At the LAK on r²SCAN geometries level, an O atom (bonded to 1 In, 1 Ga and 2 Zn; 2.80 Å from the defect) at an O vacancy holding two H (charge +2; as one H on metal and a hydroxyl; the missing O was bonded to 2 In, 1 Ga and 1 Zn; nearest metals In at 2.0 Å, Zn at 2.1 Å, Ga at 2.3 Å, In at 2.8 Å and Zn at 3.2 Å) in amorphous form of InGaZnO4 (remark: such values missed their lab check; a learned potential made the glass; the sign means little, as η is near 1) shows a ¹⁷O QCC (C_Q) of -2.17 MHz.